| formula | case | functional | remark | initial-state ΔBE(O 1s) vs. the O mean in the defect-free film [eV] | initial-state O 1s core-level binding energy shift relative to the same atom in the defect-free structure [eV] |
|---|---|---|---|---|---|
| a-InGaZnO4 at a low density of 5.53 g/cm³ | O atom (bonded to 1 In, 1 Ga and 1 Zn; 2.85 Å from the defect) at an O vacancy holding one H (charge +1; as H on metal; the missing O was bonded to 1 In and 2 Ga; nearest metals Ga at 1.7 Å, In at 2.2 Å, Ga at 2.5 Å, Zn at 3.0 Å and Ga at 3.5 Å) | r2SCAN meta-GGA | not checked against measurements; a learned potential made the glass; without the cell's charged background, about 0.2 eV higher per unit of positive charge; with the core hole its sign may differ | -0.26 | 0.04 |